Q: What does r²SCAN give for tetragonal ordered In0.2Ga0.8Sb [I-4]?
A: The hole mass (harmonic mean over directions) is 0.054 m_e.

Q: What does LDA give for monoclinic In2Cd3GeO8 [Cm]?
A: The hole mass (harmonic mean over directions) is 3.639 m_e.

Task: estimate the PBEsol result for monoclinic ScMg4RbAs4 [P2/m] (+1% biaxial strain in the (001) plane).
Answer: hole mass (harmonic mean over directions) 0.208 m_e, energy relative to the unstrained cell 1.373 meV/atom and mean in-plane stress, positive in tension 0.957 GPa

Task: estimate the PBEsol result for trigonal ordered Ga0.75Al0.25As [P3m1].
Answer: hole mass (harmonic mean over directions) 0.125 m_e

Q: What does PBE give for anduoite (RuAs2) (-1.5% uniaxial strain along [010])?
A: The hole mass (harmonic mean over directions) is 0.192 m_e, the energy relative to the unstrained cell is 4.101 meV/atom and the uniaxial stress, positive in tension is -5.109 GPa.

Q: What does PW91 give for trigonal ordered GaP0.25As0.75 [P3m1] (at 3 GPa)?
A: The hole mass (harmonic mean over directions) is 0.120 m_e.

Task: estimate the PBEsol result for monoclinic AlGaInN3 [Cm] (+3% biaxial strain in the (001) plane, other dimensions held).
Answer: hole mass (harmonic mean over directions) 0.376 m_e, energy relative to the unstrained cell 25.19 meV/atom and mean in-plane stress, positive in tension 10.40 GPa

Q: What does LDA+U give for La2Mn2O7 [Fd-3m] (remark: doubtful)?
A: The hole mass (harmonic mean over directions) is 1.936 m_e.